Simulation summary

AuIn₂ (Fm3̄m), +1.6% biaxial strain in the (001) plane, other dimensions held by LDA → D(E) averaged from about 0.2 eV below to about 0.2 eV above E_F 0.341 states/eV per atom, mean Fermi velocity ⟨v_F⟩ 11.69 10⁵ m/s
cubic CdS (F4̄3m), +3.6% uniaxial strain along [111] by PET-OMat-S+D3(BJ) (machine-learned potential) → strain energy per atom 6.909 meV/atom, uniaxial stress σ (positive in tension) 2.471 GPa
CaPt₅ (P6/mmm) by PBEsol → electron-phonon resistivity at 300 K 17.5 micro-ohm cm
ordered Zr₀.₅Ti₀.₅C (P4/nmm), 2 + 2 superlattice by WC → D(E) averaged from about 0.4 eV below to about 0.4 eV above E_F 0.166 states/eV per atom